When the reaction H2O(g) → OH* + H* (dissociative adsorption) at facing atoms of two dimer rows (bare Si and bare Si) on clean Si(001)-(2×1) surface (cell area 2.36 nm²) is calculated with transition-state theory on r²SCAN+rVV10 (remark: this method missed its lab check on barriers; a state with two lone dangling bonds may have a lower, spin-polarized form), the log10 of the rate of crossing the barrier in s⁻¹ (from the gas at 1 Torr, per free site, 400 °C) is 3.9, the log10 of the rate of crossing the barrier in s⁻¹ (from the gas at 1 Torr, per free site, 600 °C) is 3.6, the log10 of the rate of crossing the barrier in s⁻¹ (from the gas at 1 Torr, per free site, 800 °C) is 3.5, the log10 of the rate of crossing the barrier in s⁻¹ (from the gas at 1 Torr, per free site, 1000 °C) is 3.4, the log10 of the rate constant of crossing the barrier in s⁻¹ (from the adsorbed state, 400 °C) is 7.8 and the log10 of the rate constant of crossing the barrier in s⁻¹ (from the adsorbed state, 600 °C) is 9.0. When oxygen-site carbon neighboring a vacant oxygen site in beta-gallium sesquioxide (3-fold Ga-coordinated O site (mean distance 1.91 Å) and 4-fold Ga-coordinated O site (mean distance 2.01 Å), total magnetic moment 1 μB for q = +1 and 0 μB for q = 0, metastable configuration for q = 0) is calculated with DD-r²SCAN + one-dimensional multiphonon theory with HSE06 coupling (remark: one charge is never the lowest (negative U); other routes probably dominate; such values missed their lab check badly, and real capture can be far faster), the direct multiphonon capture cross-section at 300 K (electron capture at charge +1) is 3.4e-15 cm². When Ta_1 on W(100) is calculated with RPBE (remark: the same calculation in r2SCAN+rVV10 missed its lab check on barriers), the hopping diffusion barrier in the easiest direction is 1.761 eV, the hopping diffusion barrier in the second easiest direction is 1.791 eV and the barrier for exchange with a surface atom is 2.095 eV. We ran HSE06 on a silver interstitial in rhombohedral perovskite lanthanum aluminium oxide (remark: a lower state may be missing; this method missed its lab check on levels) and found that its emission width at 300 K (electron capture at charge +2) is 0.75 eV. We ran harmonic transition-state theory on optB88-vdW//rev-vdW-DF2 on the reaction Al(C2H5)2F* → Al(C2H5)2* + F* on Al-terminated NiAl(100) (remark: the same calculation in rev-vdW-DF2 missed its lab check on barriers) and found that its log10 of the forward rate constant in s⁻¹ (200 °C) is 9.2, its log10 of the forward rate constant in s⁻¹ (300 °C) is 9.9, its log10 of the forward rate constant in s⁻¹ (400 °C) is 10.4, its log10 of the backward rate constant in s⁻¹ (300 °C, per site at unit coverages) is 7.8 and its log10 of the reaction probability per collision from the gas (300 °C) is 0.0. When a Cl atom (bonded to Ti, and to Hf of the surface; one of 2 alike) of intact adsorbed TiCl4 on surface-fluorinated monoclinic HfO2(001) bearing 7.6 bridging fluorine atoms per square nanometer (adsorption density 0.95 nm⁻²) is calculated with PBEsol ΔSCF on r²SCAN+rVV10 geometries (remark: its lab check passed, but had no case like this; one of several forms of this termination; the surface is metastable, as it has a lower form), the core-level Cl 2p3/2 binding energy (from the vacuum level of the adsorbate-free surface, calibrated to one measured line) is 204.57 eV. We ran PBEsol ΔSCF on HSE06 geometries on a Si atom (bonded to 4 O at 1.58 to 1.64 Å; 3.9 Å from the defect's centre; 0.5 Å into the amorphous SiO2 from the interface) at interstitial H (charge +1; 1.0 Å into the amorphous SiO2 from the interface) in a stack of orthorhombic Hf0.5Zr0.5O2(100) film on an amorphous SiO2 substrate (remark: atoms' shifts narrowly missed their lab check; one small model of the interface; the alloy is an ordered stand-in; the frozen core made Si's shifts 12% too large in test molecules) and found that its core-level Si 2p binding-energy shift (relative to the same atom without the defect) is 0.09 eV, its initial-state part of the Si 2p shift (relative to the same atom without the defect) is 0.10 eV and its final-state (screening) part of the Si 2p shift (relative to the same atom without the defect) is -0.01 eV. We ran HISS on silicon-site copper in zinc-blende SiGe (ordered compound, not a random alloy, M_tot(q = -1) = 0 μB, M_tot(q = -2) = 1 μB) (remark: the spin is unsure; such barriers missed their lab check, and real ones can be far lower) and found that its classical capture barrier from the configuration-coordinate curves (electron capture at charge -1) is 0.61 eV, its Marcus capture barrier (electron capture at charge -1) is 0.49 eV and its Marcus capture barrier (hole capture at charge -2) is 1.36 eV. When a C atom (bonded to 3 H and N; one of 8 alike) of intact adsorbed Zr(NMe2)4 on bare NiSi(010), in the setting Pnma, whose b is the shortest axis (coverage 0.44 per nm²) is calculated with r²SCAN+rVV10 (remark: the thin slab distorts; the surface is metastable, as it has a lower form; partly dissociated, with a bond stretched by over 18%), the shortest bond length C-H is 1.09 Å, the longest bond length C-H is 1.10 Å, the bond length C-N is 1.46 Å and the height above the adsorbate-free surface's top heavy atom is 4.9 Å. When an O atom (bonded to 1 Ga and 2 Zn; 3.44 Å from the defect) at interstitial H (charge -1; as a hydroxyl; nearest metals Zn at 2.4 Å, Ga at 2.4 Å, Zn at 2.5 Å, Zn at 2.7 Å and Zn at 2.7 Å) in non-crystalline Ga-Zn oxide of metal composition Ga:Zn = 1:5 is calculated with HSE06 on r²SCAN geometries (remark: such values missed their lab check; a learned potential made the glass; metals trap two of the electrons, and in HSE06 such forms are almost never as stable as charge +1; includes a lasting rearrangement of the glass), the quadrupole coupling C_Q of ¹⁷O is 3.82 MHz. When titanium-site osmium in RuTi (#221) (chemical potentials bounded by the elemental phases or spontaneous vacancy formation, competing compounds not considered) is calculated with PBEsol on r²SCAN geometries (remark: not checked against measurements; may not be converged with the cell's size), the solution energy (Ru-rich, Os from bulk Os) is 1.40 eV and the solution energy (Ti-rich, Os from bulk Os) is 2.91 eV. When a surface Al atom (bonded to 3 N and F; 1.8 Å below the adsorbate-free surface's top heavy atom) beside intact adsorbed acetic acid on AlN(0001) with 3/4 ML of F (1 ML = one per top-layer Al atom) (adsorption density 1.00 nm⁻²) is calculated with r²SCAN ΔSCF on r²SCAN+rVV10 geometries (remark: its lab check passed, but had no case like this; the slab has an unscreened polarization field; the slab's own field lowers the top's lines by roughly 0.55 eV against the substrate's; its calibration, in a metal, may not carry over; a bond of the surface opens), the core-level Al 2p3/2 binding energy (from the vacuum level of the adsorbate-free surface, calibrated to one measured line) is 80.93 eV. When O vacancy in amorphous In–Zn–O with a cation ratio In:Zn of 2:1 is calculated with HSE06 (remark: a learned potential made the glass; not checked against measurements; the RPA puts such levels lower in energy; some of its traps are shallow in r2SCAN, and may ionise in a larger cell; leaves out sites that trap nothing; at some sites another trap is over 1 eV lower), the standard deviation over sites of the transition level (+2/0) is 0.30 eV and the standard deviation over sites of the transition level (+2/0, after any downhill hop at each charge) is 0.28 eV. We ran detailed balance with unit sticking on rev-vdW-DF2 on CH3C(CH2)NH2 adsorbed on the Al/Cu-terminated (001) surface of η2-CuAl, indexed with b < c < a (remark: this method missed its lab check on binding energies) and found that its log10 of the desorption rate constant in s⁻¹ (200 °C) is -1.7, its log10 of the desorption rate constant in s⁻¹ (300 °C) is 1.9 and its log10 of the desorption rate constant in s⁻¹ (400 °C) is 4.4. We ran DLPNO-CCSD(T)/CBS//B3LYP-D4 plus ωB97M-V/SMD solvation on Si–O bond cleavage in Si(OH)F2-OH by F⁻ in aqueous solution (3 added explicit waters, c(etchant) = 1 mol/L, associative path instead of the lowest path located) (remark: this method missed its lab check) and found that its Gibbs energy barrier at 25 °C (largest rise from the reactants or any minimum reached first) is 103.0 kJ/mol. We ran r²SCAN+rVV10 on the band of the C-C stretch of CH3 bonded to C (one mode per cell) at the reacting site before the step O-H* + O-ZnEt* → (O)2Zn* + C2H6 (earlier: ZnEt2 binds at O-H and loses Et as C2H6) on a-InGaZnO4 surface at a coverage of 6.9 OH/nm² (1.2 nm² surface cell) (remark: such values missed their lab check in r2SCAN+rVV10; one small patch, and a learned potential made the glass) and found that its harmonic wavenumber is 1016 cm-1 and its harmonic wavenumber with D in place of H is 887 cm-1.